formula & symmetry & method & result \\
\hline
intermetallic Ta2Fe4ZnSn & P4/mmm & r2SCAN+rVV10 & ρ 11.41 g/cm^3; energy relative to competing phases 76 meV/atom; cohesive energy of the solid 5.20 eV per atom; D(EF) 0.42 per eV per atom \\
TaMoO4 & I41md & r2SCAN+U & ρ 7.85 g/cm^3; energy relative to competing phases 11 meV/atom \\
Pb3BiAuS5 (lead bismuth gold sulfide) & Cm & rev-vdW-DF2 & ρ 7.42 g/cm^3; energy relative to competing phases 41 meV/atom \\
Be2ScTaO6 (beryllium scandium tantalum oxide) & R-3 & r2SCAN meta-GGA & ρ 5.64 g/cm^3; energy relative to competing phases 122 meV/atom; cohesive energy of the solid 6.82 eV per atom \\
Be2ClF7 & Cc & r2SCAN+rVV10 & ρ 2.47 g/cm^3; energy relative to competing phases 25 meV/atom; cohesive energy of the solid 3.91 eV per atom \\
ordered Mg3As1.5P0.5 & P4_2/nmc & r2SCAN+rVV10 & ρ 2.89 g/cm^3; energy relative to competing phases 24 meV/atom; cohesive energy of the solid 3.13 eV per atom \\
MnBeB3 (manganese beryllium boride) & P2/m & DFT (PBEsol) & ρ 4.25 g/cm^3; energy relative to competing phases 117 meV/atom; D(EF) 0.14 per eV per atom \\
Zr7N6F2 & P-3m1 & r2SCAN meta-GGA & ρ 6.69 g/cm^3; energy relative to competing phases 73 meV/atom; cohesive energy of the solid 6.86 eV per atom; D(EF) 0.38 per eV per atom \\
MgGa2GeN4 & Cmc2_1 & r2SCAN+rVV10 & ρ 5.29 g/cm^3; cohesive energy of the solid 4.60 eV per atom \\
Sc4Ga4Ti7GeNb4Sb4O48 & Cm & r2SCAN meta-GGA & ρ 5.24 g/cm^3; energy relative to competing phases 39 meV/atom \\
intermetallic MgAuAl & P4/nmm & r2SCAN meta-GGA & ρ 7.47 g/cm^3; energy relative to competing phases 79 meV/atom; cohesive energy of the solid 3.34 eV per atom; D(EF) 0.40 per eV per atom \\
CdIn2GeN4 & Pc & r2SCAN meta-GGA & ρ 6.81 g/cm^3; energy relative to competing phases 19 meV/atom; cohesive energy of the solid 3.70 eV per atom \\
Sb2TeSe2 & P-3m1 & r2SCAN+rVV10 & ρ 5.96 g/cm^3; energy relative to competing phases 52 meV/atom; cohesive energy of the solid 2.89 eV per atom \\
Fe3NiP10Se2 & P-1 & DFT (PBEsol) & ρ 4.92 g/cm^3; energy relative to competing phases 34 meV/atom; D(EF) 0.02 per eV per atom \\
MgSb3 & Im-3m & r2SCAN+rVV10 & ρ 5.86 g/cm^3; energy relative to competing phases 136 meV/atom; cohesive energy of the solid 2.62 eV per atom; D(EF) 0.58 per eV per atom \\
LaAgOTe & R-3m & r2SCAN meta-GGA & ρ 6.97 g/cm^3; energy relative to competing phases 126 meV/atom; cohesive energy of the solid 4.96 eV per atom \\